First-principles data

[DFT-PBEsol] UGeO4 (I41/a), neutral Ge vacancy, 24-atom cell: net spin magnetic moment per cell = 3.999 μ_B, maximum local spin moment = 1.128 μ_B
[r2SCAN+D3(BJ)] ordered GeS1.5Se0.5 (Cm), I(Se), site fraction 1/6: net spin magnetic moment per cell = 1 μ_B, maximum local spin moment = 0.124 μ_B
[rev-vdW-DF2] CrSiTe3 (R-3), Ge(Si), site fraction 1/6: net spin magnetic moment per cell = 18 μ_B, maximum local spin moment = 3.027 μ_B
[DFT-HSE06] Ga7As6Sb (Cm), neutral V(Ga) (site 2 of 7), 42 atoms per supercell: net spin magnetic moment per cell = 1 μ_B, maximum local spin moment = 0.100 μ_B
[TM] MgY2HfO6 (P21/c), P substituting for O (site 3 of 3), 1 in 24: net spin magnetic moment per cell = 1 μ_B, maximum local spin moment = 0.306 μ_B
[r2SCAN+rVV10] As2Se3 (C2/m), Mn(As) (6-fold site), site fraction 1/12: net spin magnetic moment per cell = 4 μ_B, maximum local spin moment = 3.886 μ_B
[DFT-r2SCAN] CaGe2O5 (P-1), Re(Ge) (site 1 of 3), site fraction 1/8: net spin magnetic moment per cell = 3 μ_B
[TASK] tetragonal zircon BiVO4 (I4_1/amd), Ru(Bi), site fraction 1/6: net spin magnetic moment per cell = 5 μ_B, maximum local spin moment = 3.979 μ_B
[SCAN+rVV10] Sr2HfPtO6 (C2/m), Bi substituting for Hf, 1 in 4: net spin magnetic moment per cell = 1 μ_B, maximum local spin moment = 0.136 μ_B
[DFT-PBEsol] ordered Mg0.4Cd0.2Zn0.4O (Imm2), Cu(Zn) (site 1 of 2), site fraction 1/10: net spin magnetic moment per cell = 1 μ_B, maximum local spin moment = 0.572 μ_B
[DFT-PBEsol] SrCu2B2O6 (I4/mcm), Ag(Cu), site fraction 1/8 (remark: not the ground state): net spin magnetic moment per cell = 6 μ_B, maximum local spin moment = 0.605 μ_B
[DFT-PBEsol] B-Nb2O5 (C2/c), Ni substituting for Nb, 1 in 8: net spin magnetic moment per cell = 1 μ_B, maximum local spin moment = 0.632 μ_B
[PBEsol+U] sillimanite (Al2SiO5), Cu(Al) (6-fold site), site fraction 1/8: net spin magnetic moment per cell = 2 μ_B, maximum local spin moment = 1.029 μ_B
[DFT-r2SCAN] SrSbAsO6 (P312), neutral As(i), 27 atoms per supercell: net spin magnetic moment per cell = 1 μ_B, maximum local spin moment = 0.147 μ_B
[r2SCAN+rVV10] CrMoF6 (R-3), neutral Mo(Cr), 32 atoms per supercell: net spin magnetic moment per cell = 24 μ_B, maximum local spin moment = 2.626 μ_B
[DFT-r2SCAN] chalcopyrite CuBSe2 (I-42d), Pt substituting for Cu, 1 in 10: net spin magnetic moment per cell = 1 μ_B, maximum local spin moment = 0.395 μ_B
[DFT-r2SCAN] ordered Sn0.3125Ge0.4375Si0.25 (P3m1), In(Sn) (next to 4 Ge), site fraction 1/15 (remark: doubtful): net spin magnetic moment per cell = 0.332 μ_B, maximum local spin moment = 0.024 μ_B
[r2SCAN+D3(BJ)-ATM] willemite-type Zn2GeO4, Ga(Ge), site fraction 1/6: net spin magnetic moment per cell = 1 μ_B, maximum local spin moment = 0.271 μ_B
[TASK] Sr3Ga3Si2SbO14 (P321), Pb(Ga), site fraction 1/6: net spin magnetic moment per cell = 1.003 μ_B, maximum local spin moment = 0.271 μ_B
[DD-RSH-CAM] zincblende ZnS, Cr(Zn), site fraction 1/16: net spin magnetic moment per cell = 4 μ_B, maximum local spin moment = 3.702 μ_B
[DFT-r2SCAN] ordered Sr0.75Ca0.25FeO3 (P4/mmm), neutral V(Sr) (site 2 of 3), 40 atoms per supercell (remark: doubtful): net spin magnetic moment per cell = 29.98 μ_B
[DFT-r2SCAN] Al4CN2O (I-42m), neutral N vacancy, 40-atom cell: net spin magnetic moment per cell = 1 μ_B, maximum local spin moment = 0.022 μ_B
[optPBE-vdW] CuCr2O4 (I41/amd), Ni substituting for Cu, 1 in 4 (remark: doubtful): net spin magnetic moment per cell = 19 μ_B, maximum local spin moment = 2.636 μ_B
[DFT-PBEsol] HfZrO4 (I41md), neutral Hf vacancy, 48-atom cell: net spin magnetic moment per cell = 4 μ_B, maximum local spin moment = 0.633 μ_B
[PBEsol+D3] ordered InTe0.5Se0.5 (P-6m2), As(Te), 25% As substitution (remark: doubtful): net spin magnetic moment per cell = 0.100 μ_B, maximum local spin moment = 0.077 μ_B
[AM05] Mg5ZnO6 (R3), Ag(Mg) (site 3 of 3), site fraction 1/20: net spin magnetic moment per cell = 0.998 μ_B, maximum local spin moment = 0.348 μ_B
[DFT-PBEsol] Bi4V2O11 (P-1), Mo(V), site fraction 1/4: net spin magnetic moment per cell = 1 μ_B
[rVV10] TiCo (Pm-3m), W substituting for Co, 1 in 16 (remark: doubtful): net spin magnetic moment per cell = 10.96 μ_B
[MS-PBEl] L12 FePd3 (Pm-3m), Mo(Fe), site fraction 1/8 (remark: doubtful): net spin magnetic moment per cell = 32.78 μ_B
[DFT-PBEsol] CuInW2O8 (P2), neutral V(W) (site 2 of 2), 24 atoms per supercell: net spin magnetic moment per cell = 4 μ_B, maximum local spin moment = 0.845 μ_B
[r2SCAN+rVV10] hexagonal WO3 (P6_3/mcm), N(O) (next to 1 W), site fraction 1/18: net spin magnetic moment per cell = 1 μ_B, maximum local spin moment = 0.600 μ_B
[rVV10] epsilon-MoO3, Pt(Mo), 12.5% Pt substitution: net spin magnetic moment per cell = 2 μ_B, maximum local spin moment = 0.856 μ_B